DFT results

Formula & System & Method & Remark & Reaction enthalpy at 298 K [eV] \\
\hline
the reaction MoH2(EtCp)2(g) + 14 HCOOH(g) → Mo(s) + 28 CO(g) + 24 H2(g) & - & CCSD(T) with measured sublimation enthalpies & - & 20.55 \\
the reaction TaCl5(g) + 9/2 SiH3CH3(g) → TaSi2(s) + 5/2 SiCl2(g) + 27/4 H2(g) + 9/2 CH3(g) & - & ωB97M(2) with measured sublimation enthalpies and rev-vdW-DF2's formation energy of the solid & the same calculation in ωB97M-V missed its lab check & 11.45 \\
reaction Ru(dmpd)2(g) + 28 H2O(g) → Ru(s) + 14 CO2(g) + 39 H2(g) & dmpd: 2,4-dimethylpentadienyl & CCSD(T) with measured sublimation enthalpies & - & 12.51 \\
the reaction 1/2 [Cu(Me-amd)]2(g) → Cu(s) + CH3CHNCH3(g) + HCN(g) + 1/2 H2(g) & Me-amd: N,N'-dimethylacetamidinate & ωB97M-V with measured sublimation enthalpies & this method missed its lab check & 1.07 \\
reaction Ni(PF3)4(g) + 1/2 Si2Cl6(g) + 3/2 H2(g) → NiSi(s) + 4 PF3(g) + 3 HCl(g) & - & ωB97M-V with measured sublimation enthalpies and rev-vdW-DF2's formation energy of the solid & this method missed its lab check & 2.18 \\
reaction Ir(acac)(CO)2(g) + 27/2 H2O2(g) → Ir(s) + 7 CO2(g) + 17 H2O(g) & acac: acetylacetonate & ωB97M-V with measured sublimation enthalpies & this method missed its lab check & -44.69 \\
the reaction Rh(acac)3(g) + 24 H2O(g) → Rh(s) + 15 CO2(g) + 69/2 H2(g) & acac: acetylacetonate & ωB97M-V with measured sublimation enthalpies & this method missed its lab check & 10.97 \\
reaction Ni(iPr-dad)2(g) + 2/3 Si3H8(g) → NiSi2(s) + 4 CH3C(CH2)NH2(g) + 2 C2H4(g) + 2/3 H2(g) & iPr-dad: 1,4-diisopropyl-1,4-diazabutadiene & ωB97M-V with measured sublimation enthalpies and rev-vdW-DF2's formation energy of the solid & this method missed its lab check & -0.49 \\
the reaction 2 Co(iPr-dad)2(g) + 9 Al(N(CH3)2)3(g) → Co2Al9(s) + 14 CH3CHCH2(g) + 35 HCN(g) + 71/2 H2(g) + 9 CH4(g) & iPr-dad: 1,4-diisopropyl-1,4-diazabutadiene & ωB97M-V with measured sublimation enthalpies and rev-vdW-DF2's formation energy of the solid & this method missed its lab check & 59.29 \\
the reaction Ni(acac)2(g) + 2 Al(CH3)3(g) → Ni(s) + 2 Al(acac)(CH3)2(g) + C2H2(g) + 2 H2(g) & acac: acetylacetonate & ωB97M(2) with measured sublimation enthalpies & the same calculation in ωB97M-V missed its lab check & -1.27 \\
reaction 1/2 [CoCl2]2(g) + H2(g) → Co(s) + 2 HCl(g) & - & ωB97M-V with measured sublimation enthalpies & this method missed its lab check & -0.28 \\
the reaction 6 Al(CH3CH(CH2)CH3)3(g) + 1/2 [ScI3]2(g) → Al3Sc(s) + 3 Al(CH3CH(CH2)CH3)2I(g) + 12 CH3C(CH2)CH3(g) + 6 H2(g) & - & ωB97M-V with measured sublimation enthalpies and rev-vdW-DF2's formation energy of the solid & this method missed its lab check & 7.72 \\
reaction 3 IrCp(CO)2(g) + 5/2 Si2H6(g) → Ir3Si5(s) + 3 CpH(g) + 6 CO(g) + 6 H2(g) & - & CCSD(T) with measured sublimation enthalpies and rev-vdW-DF2's formation energy of the solid & - & -3.78 \\
reaction TiI4(g) + 2 SiH4(g) → TiSi2(s) + 2 H2(g) + 4 HI(g) & - & ωB97M(2) with measured sublimation enthalpies and rev-vdW-DF2's formation energy of the solid & the same calculation in ωB97M-V missed its lab check & 2.10 \\
reaction Ti(C6H6)2(g) + Al(CH3)3(g) + 39/2 H2(g) → TiAl(s) + 15 CH4(g) & - & CCSD(T) with measured sublimation enthalpies and rev-vdW-DF2's formation energy of the solid & - & -13.59 \\
reaction Co(Me-amd)2(g) + Al(C2H5)3(g) → CoAl(s) + 2 CH3CN(g) + 4 C2H4(g) + 2 HCN(g) + 9/2 H2(g) & Me-amd: N,N'-dimethylacetamidinate & ωB97M(2) with measured sublimation enthalpies and rev-vdW-DF2's formation energy of the solid & the same calculation in ωB97M-V missed its lab check & 4.87 \\
reaction CoCp(CO)2(g) + 2 SiH4(g) → CoSi2(s) + 5/2 C2H2(g) + 2 CO(g) + 4 H2(g) & - & ωB97M-V with measured sublimation enthalpies and rev-vdW-DF2's formation energy of the solid & this method missed its lab check & 2.93 \\
the reaction Mo((CH3)3CN)2(N(CH3)2)2(g) + 4 SiH3Cl(g) → MoSi2(s) + 2 CH3C(CH2)CH3(g) + 2 CH3NCH2(g) + 2 SiCl2(g) + 8 H2(g) + N2(g) & - & ωB97M(2) with measured sublimation enthalpies and rev-vdW-DF2's formation energy of the solid & the same calculation in ωB97M-V missed its lab check & 3.72 \\
reaction 2 RuCp2(g) + 3 SiH4(g) → Ru2Si3(s) + 2 CpH(g) + 5 C2H4(g) & - & CCSD(T) with measured sublimation enthalpies and rev-vdW-DF2's formation energy of the solid & - & -3.05 \\
the reaction 3 Al(CH3CH(CH2)CH3)3(g) + TaCp(CO)4(g) → Al3Ta(s) + CpH(g) + 4 CH3CH(CH3)CH3(g) + 5 CH3C(CH2)CH3(g) + 4 CO(g) & - & CCSD(T) with measured sublimation enthalpies and rev-vdW-DF2's formation energy of the solid & - & 1.83 \\
reaction 3 Ir(CH2CHCH2)(CO)3(g) + SiH2Cl2(g) → Ir3Si(s) + 3/2 CH3CHCH2(g) + 3/2 CH2CCH2(g) + 9 CO(g) + 2 HCl(g) & - & ωB97M-V with measured sublimation enthalpies and rev-vdW-DF2's formation energy of the solid & this method missed its lab check & 4.16 \\
reaction 3 Rh(Me-amd)(CO)2(g) + 8 SiH3Cl(g) → Rh3Si4(s) + 3 CH3NCCH2(g) + 4 SiCl2(g) + 3 HCN(g) + 6 CO(g) + 33/2 H2(g) & Me-amd: N,N'-dimethylacetamidinate & ωB97M-V with measured sublimation enthalpies and rev-vdW-DF2's formation energy of the solid & this method missed its lab check & 9.05 \\
reaction NbF5(g) + 9/2 SiH3N(CH3)2(g) → NbSi2(s) + 9/2 CH3NCH2(g) + 5/2 SiF2(g) + 9 H2(g) & - & ωB97M-V with measured sublimation enthalpies and rev-vdW-DF2's formation energy of the solid & this method missed its lab check & 5.28 \\
the reaction RhH(PF3)4(g) + 2 SiH3Cl(g) → RhSi(s) + 4 PF3(g) + SiCl2(g) + 7/2 H2(g) & - & ωB97M-V with measured sublimation enthalpies and rev-vdW-DF2's formation energy of the solid & this method missed its lab check & 1.11 \\
formation of Ir4Si5(s) + 6 SiF4(g) + 11 H2(g) + 11 CH4(g) from 4 IrF6(g) + 11 SiH3CH3(g) & - & CCSD(T) with measured sublimation enthalpies and rev-vdW-DF2's formation energy of the solid & - & -73.85 \\
the reaction IrH(PF3)4(g) + 5/2 [AlI3]2(g) + 13 H2(g) → IrAl(s) + 4 AlF3(g) + 4 PH3(g) + 15 HI(g) & - & ωB97M-V with measured sublimation enthalpies and rev-vdW-DF2's formation energy of the solid & this method missed its lab check & 7.80 \\
reaction WOCl4(g) → W(s) + 2 Cl2(g) + 1/2 O2(g) & - & ωB97M(2) with measured sublimation enthalpies & the same calculation in ωB97M-V missed its lab check & 7.45 \\
reaction 2 PtCl2(CO)2(g) + 4 Si2Cl6(g) → Pt2Si(s) + 7 SiCl4(g) + 4 CO(g) & - & CCSD(T) with measured sublimation enthalpies and rev-vdW-DF2's formation energy of the solid & - & -5.48 \\
the reaction Ru(acac)2(CO)2(g) + SiCl4(g) + 9 H2(g) → RuSi(s) + 5 C2H4(g) + 2 CO(g) + 4 HCl(g) + 4 H2O(g) & acac: acetylacetonate & ωB97M(2) with measured sublimation enthalpies and rev-vdW-DF2's formation energy of the solid & the same calculation in ωB97M-V missed its lab check & 3.98 \\